Formula  Symmetry  Case  Method  Result  lab value
Fe6SiO8  No. 186  -  PBE+U  average volume per atom 15.2 Å3/atom  -
CdZnTe2  No. 156  -  GGA-PBE  lowest optical-branch frequency at the BZ center (negative for an imaginary mode) 31.55 cm^-1  -
Mo2S2SeTe  No. 156  -  PBE+D3(BJ)  ΔEf -0.70 eV/atom  -
Cd2Sn2S3Te  No. 156  -  optB88-vdW  average volume per atom 30.9 Å3/atom  -
Ba2NbSnO6  P4/mmm  -2.25% biaxial strain in the (001) plane  GGA-PBE  electronic DOS in a window of about ±0.2 eV centered on the Fermi energy 0.309 states/eV per atom  -
rock-salt GaN  Fm-3m  -  GGA-PBE  one-third of the trace of the high-frequency dielectric tensor 8.498  GaN (hexagonal, P63mc): electronic permittivity 5.35 (298 K)
CaB2SnO6  R-3  at 12 GPa  AM05  electron effective mass m* 0.79 m0  -
2H delafossite CuAlO2  -  -2.4% (0001) biaxial strain  r²SCAN  lowest optical-branch frequency at the BZ center (negative for an imaginary mode) 77.66 cm^-1  -